Computed values

Q: What does detailed balance with unit sticking on rev-vdW-DF2 give for SiCl3OCH3 adsorbate on TaSi2(10-12), Si-terminated (remark: this method missed its lab check on binding energies)?
A: The log10(k_des/s⁻¹) at 200 °C is 12.1, the log10(k_des/s⁻¹) at 300 °C is 12.9 and the log10(k_des/s⁻¹) at 400 °C is 13.4.

Task: estimate the detailed balance with unit sticking on optB88-vdW//rev-vdW-DF2 result for Al-terminated Al3Ta(110) slab carrying adsorbed Al(CH3CH(CH2)CH3)I2 (remark: the same calculation in rev-vdW-DF2 missed its lab check on binding energies).
Answer: log10(k_des/s⁻¹) at 200 °C -5.8, log10(k_des/s⁻¹) at 300 °C -1.7 and log10(k_des/s⁻¹) at 400 °C 1.3

Q: What does detailed balance with unit sticking on r2SCAN+rVV10//rev-vdW-DF2 give for CH2NH adsorbed on Si-terminated PtSi(011) (axes b < a < c) (remark: the same calculation in rev-vdW-DF2 missed its lab check on binding energies)?
A: The log10(k_des/s⁻¹) at 200 °C is -6.9, the log10(k_des/s⁻¹) at 300 °C is -2.7 and the log10(k_des/s⁻¹) at 400 °C is 0.2.

Task: estimate the detailed balance with unit sticking on r2SCAN+rVV10//rev-vdW-DF2 result for CH3I* on Si-terminated TiSi(210) (cell axes b < c < a) (remark: the same calculation in rev-vdW-DF2 missed its lab check on binding energies).
Answer: log10(k_des/s⁻¹) at 200 °C 5.7, log10(k_des/s⁻¹) at 300 °C 7.2 and log10(k_des/s⁻¹) at 400 °C 8.3

Q: What does detailed balance with unit sticking on optB88-vdW//rev-vdW-DF2 give for Al(N(CH3)2)2Cp adsorbed on Al-terminated γ-TiAl(110) (remark: the same calculation in rev-vdW-DF2 missed its lab check on binding energies)?
A: The log10(k_des/s⁻¹) at 200 °C is -6.6, the log10(k_des/s⁻¹) at 300 °C is -1.8 and the log10(k_des/s⁻¹) at 400 °C is 1.5.

Q: What does detailed balance with unit sticking on RPBE//rev-vdW-DF2 give for the MoOCl3/Mo(110) adsorption system (remark: the same calculation in rev-vdW-DF2 missed its lab check on binding energies; some starts fell apart, so it may be short-lived)?
A: The log10(k_des/s⁻¹) at 200 °C is -13.8, the log10(k_des/s⁻¹) at 300 °C is -8.1 and the log10(k_des/s⁻¹) at 400 °C is -4.1.

Q: What does detailed balance with unit sticking on r2SCAN+rVV10//rev-vdW-DF2 give for adsorbed HBr on Si-terminated tetragonal MoSi2(112) (remark: the same calculation in rev-vdW-DF2 missed its lab check on binding energies)?
A: The log10(k_des/s⁻¹) at 200 °C is 11.3, the log10(k_des/s⁻¹) at 300 °C is 11.7 and the log10(k_des/s⁻¹) at 400 °C is 12.0.

Q: What does detailed balance with unit sticking on optB88-vdW//rev-vdW-DF2 give for I adatom on Cu(111) (remark: the same calculation in rev-vdW-DF2 missed its lab check on binding energies)?
A: The log10(k_des/s⁻¹) at 200 °C is -15.7, the log10(k_des/s⁻¹) at 300 °C is -10.6 and the log10(k_des/s⁻¹) at 400 °C is -7.0.

Q: What does detailed balance with unit sticking on RPBE//rev-vdW-DF2 give for AlH2(Me-amd) adsorbed on the Ir(111) surface (Me-amd: N,N'-dimethylacetamidinate) (remark: the same calculation in rev-vdW-DF2 missed its lab check on binding energies; a bond is so stretched that an adsorbate may be little more than its pieces)?
A: The log10(k_des/s⁻¹) at 200 °C is -14.8, the log10(k_des/s⁻¹) at 300 °C is -9.2 and the log10(k_des/s⁻¹) at 400 °C is -5.3.

Task: estimate the detailed balance with unit sticking on RPBE//rev-vdW-DF2 result for AlCl3 on the mixed aluminum/iridium-terminated IrAl (110) surface (remark: the same calculation in rev-vdW-DF2 missed its lab check on binding energies).
Answer: log10(k_des/s⁻¹) at 200 °C 5.9, log10(k_des/s⁻¹) at 300 °C 7.7 and log10(k_des/s⁻¹) at 400 °C 9.0

Q: What does detailed balance with unit sticking on r2SCAN+rVV10//rev-vdW-DF2 give for SiCl2 adsorbate on CoSi2(111), Si-terminated (remark: the same calculation in rev-vdW-DF2 missed its lab check on binding energies)?
A: The log10(k_des/s⁻¹) at 200 °C is -11.4, the log10(k_des/s⁻¹) at 300 °C is -6.5 and the log10(k_des/s⁻¹) at 400 °C is -3.1.

Q: What does detailed balance with unit sticking on rev-vdW-DF2 give for AlH3(N(CH3)3) adsorbed on Al/Sc-terminated Al3Sc(111) (remark: this method missed its lab check on binding energies; some starts fell apart, so it may be short-lived)?
A: The log10(k_des/s⁻¹) at 200 °C is 1.8, the log10(k_des/s⁻¹) at 300 °C is 4.4 and the log10(k_des/s⁻¹) at 400 °C is 6.2.

Q: What does detailed balance with unit sticking on optB88-vdW//rev-vdW-DF2 give for AlH(CH3)Cl adsorbate on Al3Ti(110), Al-terminated (remark: the same calculation in rev-vdW-DF2 missed its lab check on binding energies; some starts fell apart, so it may be short-lived)?
A: The log10(k_des/s⁻¹) at 200 °C is -0.5, the log10(k_des/s⁻¹) at 300 °C is 2.6 and the log10(k_des/s⁻¹) at 400 °C is 4.8.

Task: estimate the detailed balance with unit sticking on r2SCAN+rVV10//rev-vdW-DF2 result for Cu(P(CH3)3)(acac) adsorbed on Al-terminated θ-CuAl2(001) (acac: acetylacetonate) (remark: the same calculation in rev-vdW-DF2 missed its lab check on binding energies; a bond is so stretched that an adsorbate may be little more than its pieces).
Answer: log10(k_des/s⁻¹) at 200 °C -21.6, log10(k_des/s⁻¹) at 300 °C -14.2 and log10(k_des/s⁻¹) at 400 °C -9.1

Task: estimate the detailed balance with unit sticking on rev-vdW-DF2 result for SiHBr3 on the Si-terminated C49-TiSi2(021) surface (a < c < b) (remark: this method missed its lab check on binding energies).
Answer: log10(k_des/s⁻¹) at 200 °C 12.9, log10(k_des/s⁻¹) at 300 °C 13.5 and log10(k_des/s⁻¹) at 400 °C 13.9

Q: What does detailed balance with unit sticking on optB88-vdW//rev-vdW-DF2 give for Al(CH3CH(CH2)CH3)2(acac) adsorbed on the Al/Ni-terminated NiAl(110) surface (acac: acetylacetonate) (remark: the same calculation in rev-vdW-DF2 missed its lab check on binding energies)?
A: The log10(k_des/s⁻¹) at 200 °C is 7.5, the log10(k_des/s⁻¹) at 300 °C is 9.9 and the log10(k_des/s⁻¹) at 400 °C is 11.6.

Q: What does detailed balance with unit sticking on rev-vdW-DF2 give for the CH2CHOH/Pt(111) adsorption system (remark: this method missed its lab check on binding energies)?
A: The log10(k_des/s⁻¹) at 200 °C is 2.0, the log10(k_des/s⁻¹) at 300 °C is 4.7 and the log10(k_des/s⁻¹) at 400 °C is 6.5.

Q: What does detailed balance with unit sticking on r2SCAN+rVV10//rev-vdW-DF2 give for the SiCl2(CH3)2/W(110) adsorption system (remark: the same calculation in rev-vdW-DF2 missed its lab check on binding energies)?
A: The log10(k_des/s⁻¹) at 200 °C is 8.0, the log10(k_des/s⁻¹) at 300 °C is 9.4 and the log10(k_des/s⁻¹) at 400 °C is 10.3.

Task: estimate the detailed balance with unit sticking on optB88-vdW//rev-vdW-DF2 result for CH3 on the mixed aluminum/cobalt-terminated CoAl (110) surface (remark: the same calculation in rev-vdW-DF2 missed its lab check on binding energies).
Answer: log10(k_des/s⁻¹) at 200 °C -5.8, log10(k_des/s⁻¹) at 300 °C -1.9 and log10(k_des/s⁻¹) at 400 °C 0.8

Q: What does detailed balance with unit sticking on rev-vdW-DF2 give for CpH* on Rh(111) (remark: this method missed its lab check on binding energies)?
A: The log10(k_des/s⁻¹) at 200 °C is -6.0, the log10(k_des/s⁻¹) at 300 °C is -1.8 and the log10(k_des/s⁻¹) at 400 °C is 1.1.

Task: estimate the detailed balance with unit sticking on r2SCAN+rVV10//rev-vdW-DF2 result for the C2H4/Ru(10-15) adsorption system (remark: the same calculation in rev-vdW-DF2 missed its lab check on binding energies).
Answer: log10(k_des/s⁻¹) at 200 °C -4.8, log10(k_des/s⁻¹) at 300 °C -1.2 and log10(k_des/s⁻¹) at 400 °C 1.4

Task: estimate the detailed balance with unit sticking on rev-vdW-DF2 result for adsorbed SiBr2I2 on Si-terminated tetragonal WSi2(112) (remark: this method missed its lab check on binding energies; an adsorbate has partly split; a pose with a barely broken bond is lower; some starts fell apart, so it may be short-lived).
Answer: log10(k_des/s⁻¹) at 200 °C 3.9, log10(k_des/s⁻¹) at 300 °C 6.1 and log10(k_des/s⁻¹) at 400 °C 7.5

Task: estimate the detailed balance with unit sticking on r2SCAN+rVV10//rev-vdW-DF2 result for Si2H6 adsorbed on Si-terminated IrSi(011) (axes b < a < c) (remark: the same calculation in rev-vdW-DF2 missed its lab check on binding energies; some starts fell apart, so it may be short-lived).
Answer: log10(k_des/s⁻¹) at 200 °C 10.2, log10(k_des/s⁻¹) at 300 °C 11.1 and log10(k_des/s⁻¹) at 400 °C 11.6

Task: estimate the detailed balance with unit sticking on r2SCAN+rVV10//rev-vdW-DF2 result for Ni(CH2CHCH2)Cp adsorbed on Ni/Si-terminated NiSi(010) (axes b < a < c) (remark: the same calculation in rev-vdW-DF2 missed its lab check on binding energies).
Answer: log10(k_des/s⁻¹) at 200 °C -8.1, log10(k_des/s⁻¹) at 300 °C -3.6 and log10(k_des/s⁻¹) at 400 °C -0.4

Q: What does detailed balance with unit sticking on optB88-vdW//rev-vdW-DF2 give for C2H4 adsorbed at the Ru/Si-terminated (110) face of CsCl-type RuSi (remark: the same calculation in rev-vdW-DF2 missed its lab check on binding energies)?
A: The log10(k_des/s⁻¹) at 200 °C is 7.3, the log10(k_des/s⁻¹) at 300 °C is 8.8 and the log10(k_des/s⁻¹) at 400 °C is 9.9.

Task: estimate the detailed balance with unit sticking on rev-vdW-DF2 result for AlHI2 on the mixed aluminum/rhodium-terminated RhAl (110) surface (remark: this method missed its lab check on binding energies; a bond is so stretched that an adsorbate may be little more than its pieces; some starts fell apart, so it may be short-lived).
Answer: log10(k_des/s⁻¹) at 200 °C -15.3, log10(k_des/s⁻¹) at 300 °C -9.7 and log10(k_des/s⁻¹) at 400 °C -5.8

Q: What does detailed balance with unit sticking on RPBE//rev-vdW-DF2 give for NO adsorbed on Si-terminated ZrSi2(021) (axes c < a < b) (remark: the same calculation in rev-vdW-DF2 missed its lab check on binding energies; the surface itself rearranges)?
A: The log10(k_des/s⁻¹) at 200 °C is -3.3, the log10(k_des/s⁻¹) at 300 °C is 0.2 and the log10(k_des/s⁻¹) at 400 °C is 2.7.

Q: What does detailed balance with unit sticking on optB88-vdW//rev-vdW-DF2 give for I adatom on the Si-terminated (110) surface of Mo3Si (remark: the same calculation in rev-vdW-DF2 missed its lab check on binding energies)?
A: The log10(k_des/s⁻¹) at 200 °C is -12.9, the log10(k_des/s⁻¹) at 300 °C is -8.2 and the log10(k_des/s⁻¹) at 400 °C is -4.9.